DFT results

We ran r2SCAN meta-GGA on CoNi3In12 (Amm2) and found that its cell volume per atom is 21.0 Å³/atom. We ran r2SCAN meta-GGA on Ca2MgAg3Al4 (C222) and found that its density of states within about 0.4 eV of the Fermi energy is 0.485 states/eV per atom. When ZrTi5Fe4Cu2 (I4/mmm) is calculated with DFT (PBEsol), the formation energy from the elements is -0.27 eV atom⁻¹. When a neutral Cd vacancy (next to 2 Cl and 4 O) in Cd5B3O9Cl (Cm) (36-atom cell) is calculated with DFT (PBEsol), the average displacement of first-nearest-neighbor atoms away from the defect site is 0.095 Å and the largest displacement magnitude among host-lattice atoms is 0.548 Å.